## Co1 O1 [Pm-3n]
r2SCAN+U results
magnetization M: 0.00 μB/atom

## MgZrCu4 [F-43m], (211) surface
DFT-r2SCAN results
specific surface energy: 1.75 J m-2

## Zn3ZrS5 [Pmn21], no spin
r2SCAN+rVV10 results
enthalpy of formation: -1.22 eV atom⁻¹

## Cs2AuBi [P21/m], (001) surface
DFT-r2SCAN results
specific surface energy: 0.25 J m-2

## antiperovskite Co3ZnC
DFT-PBEsol results
largest local moment: 0.35 μB
μ0M: 0.24 T
absolute DOS spin polarization at EF: 63 %
E(lowest non-FM order) − E(FM): 9 meV per magnetic atom

## Al1 H1 Ni3 [Pm-3m], double counting: fixed, bands: r2scan, kelvin: 600
r2SCAN+DMFT at 600 K with a fixed double counting, paramagnetic results
charge gap of the paramagnetic DMFT solution: 0.0 eV
mass enhancement m*/m from DFT+DMFT: 1.23
Sommerfeld parameter γ per f.u. in dynamical mean-field theory (DMFT): 1.6 mJ/(mol K²)
max. long-lived local moment mz (DMFT, PM phase): 0.02 μB
largest DMFT instantaneous local moment m_inst along the spin quantisation axis: 0.94 μB

## VWN3 [C2/c]
DFT-r2SCAN results
cell volume per atom: 10.2 Å3/atom

## Cu3 O4 Sr1 [Pm-3n]
r2SCAN+U results
bulk modulus K: 153 GPa

## C1 Cu2 Mn2 [P-3m1]
DFT-r2SCAN results
remark: the magnetic order is undecided
magnetization M: 0.00 μB/atom

## Hf1 La1 Se5 Y1 [P21/c]
r2SCAN+rVV10 results
crystal density: 6.96 g/cm^3
decomposition energy (negative if stable): 23 meV atom⁻¹
energy of cohesion: 5.59 eV atom⁻¹

## N2 Ti1 Y2 [I4/mmm], compare: mixture
BEEF-vdW against the same mixture relaxed again results
formation energy from competing phases (BEEF-vdW): 61 meV atom⁻¹

## Co6Ga [R-3]
DFT-r2SCAN results
modulus of elasticity in shear: 80 GPa
E: 210 GPa

## Fe10 Ni2 O21 Se2 [R32]
r2SCAN+U+rVV10 results
enthalpy of formation: -1.51 eV atom⁻¹

## O5 Sc1 Ti2 [Cc]
r2SCAN+U results
crystal density: 4.07 g/cm^3
decomposition energy (negative if stable): 18 meV atom⁻¹

## Cu1 O3 Zr1 [P21/c]
DFT-r2SCAN results
magnetization M: 0.00 μB/atom

## CoTeO4 [P21/c]
r2SCAN+U results
energy by which the lowest altermagnetic ordering is favored over its best non-AM competitor: -4.7 meV per magnetic atom

## Au2 Ru1 Te3 [Pca21]
r2SCAN+rVV10 results
crystal density: 10.93 g/cm^3
decomposition energy (negative if stable): 158 meV atom⁻¹
energy of cohesion: 3.71 eV atom⁻¹
density of states at the Fermi energy: 0.16 per eV per atom

## La1 Mn2 V1 [P21/c]
DFT-r2SCAN results
enthalpy of formation: -0.07 eV atom⁻¹

## As1 Ir1 P1 [P21/c]
DFT-r2SCAN results
enthalpy of formation: -0.72 eV atom⁻¹

## Ga2 O6 Ru1 [Pna21]
DFT-HSE06 results
calculated lowest direct bandgap: 2.03 eV
crystal density: 5.44 g/cm^3

## Cr2 Ga3 Si1 [C2]
DFT-r2SCAN results
crystal density: 6.48 g/cm^3
decomposition energy (negative if stable): 146 meV atom⁻¹
energy of cohesion: 3.37 eV atom⁻¹
density of states at the Fermi energy: 0.40 per eV per atom

## Ca1 Mn1 O4 Se1 [P212121]
r2SCAN+U results
calculated band gap Eg: 3.11 eV

## Mn1 O6 Sn1 V1 [P-31c]
r2SCAN+U+rVV10 results
remark: the magnetic order is undecided
largest local moment: 2.75 μB
μ0M: 0.45 T
E(lowest non-FM order) − E(FM): 0.0 meV per magnetic atom

## Br1 Gd1 I1 [R3m]
r2SCAN+rVV10 results
crystal density: 6.09 g/cm^3
decomposition energy (negative if stable): 13 meV atom⁻¹
energy of cohesion: 4.15 eV atom⁻¹

## VRh2 [Immm]
DFT-r2SCAN results
crystal density: 10.50 g/cm^3
decomposition energy (negative if stable): 115 meV atom⁻¹
energy of cohesion: 5.50 eV atom⁻¹
density of states at the Fermi energy: 1.11 per eV per atom

## TaWFe6 [R-3m], (01-12) surface
DFT-r2SCAN results
specific surface energy: 2.68 J m-2

## B20 MnSi [P213], (100) surface
DFT-PBEsol results
specific surface energy: 2.49 J m-2

## Cd1 Na4 O3 [Imm2], (1 0 1) slab
r2SCAN+rVV10 results
remark: may be polar
specific surface energy: 0.73 J m-2

## BaB4O7 [Pmn21]
DFT-r2SCAN results
cell volume per atom: 8.9 Å3/atom

## Al2 Hf1 Mn4 Nb1 [P4/mmm]
DFT-r2SCAN results
calculated band gap Eg: 0.00 eV

## Al1 Rh1 Sr1 [P-62m]
DFT-r2SCAN results
magnetization M: 0.00 μB/atom

## Mo4 Nb2 W3 [P-3m1], (01-13) slab
DFT-r2SCAN results
specific surface energy: 3.57 J m-2